| Compound | System | Method | Surface energy [J m-2] |
|---|---|---|---|
| tetragonal cesium bifluoride | (213) face | r²SCAN | 0.2 |